Simulation summary

| compound | symmetry | case | functional | WF [eV] |
|---|---|---|---|---|
| (100)-oriented B1 scandium monoarsenide surface | - | top layer ScAs, then ScAs | r²SCAN | 4.34 |
| (101)-oriented NdFe4Al8 surface | I4/mmm | top layer Al, then Al and Fe2Al2 | r²SCAN | 4.26 |